1. monoclinic CuIn4 (C2/m), at 1.5 GPa: PBEsol volume 21.7 Å³ per atom
2. trigonal Mg2ZnO3 (P-3m1): r2SCAN volume 9.4 Å³ per atom